DFT results

Ti2PtSi2 [P4/mbm], (100) surface, 9.3 Å film by WC -> work function φ 3.7 eV
trigonal PdNi3In6 [P3m1], neutral indium vacancy (V_In) (site 4 of 6), 30-atom simulation cell, with respect to the elemental phases by vdW-DF3-opt2 (remark: doubtful: it includes the strain energy of another functional's geometry) -> energy of formation 1.2 eV
orthorhombic MgHg2Zn2Te5 [Imm2] by HSE06 -> average volume per atom 32 Å^3/atom
tetragonal CaLa2Pt2 (1 0 0) surface [P4/mbm], slab thickness = 11.9 Å by r²SCAN -> calculated E_g 0.0 eV
Th2N2Se [P-3m1] by HISS -> calculated E_g 2.8 eV
K2RuBr6 [C2/m], (001) surface, 11.8 Å film by vdW-DF -> magnetization M 0.2 μ_B/atom
tetragonal Sc6IrRh3Sn2 [I4mm] by GGA-PBEsol -> enthalpy of formation -0.9 eV/atom
rhombohedral Pb2TiSnO6 [R3], neutral lead vacancy (V_Pb) (site 2 of 2), 30-atom simulation cell, with respect to the elemental phases by MACE-MPA-0 (machine-learned potential) -> energy of formation 4.6 eV
rhombohedral Ba4IrO6 [R-3c], rubidium atom occupying a barium lattice site (Rb_Ba) (8-fold site), 1 out of 16 by r²SCAN+rVV10 (remark: doubtful: it includes the strain energy of another functional's geometry) -> substitution energy 2.7 eV
trigonal La3NiAl5 [P31m] by HSE12s+SOC -> electronic DOS in a window of about ±0.4 eV centered on the Fermi energy 0.463 states/eV per atom
trigonal Sn4S3SeTe4 [P3m1] by rVV10 -> electronic DOS in a window of about ±0.4 eV centered on the Fermi energy 0.491 states/eV per atom
trigonal InMnVF6 (11-20) surface [P312], slab thickness = 11.0 Å by PBEsol+U (remark: doubtful: it includes the strain energy of another functional's geometry) -> specific surface energy 0.3 J m-2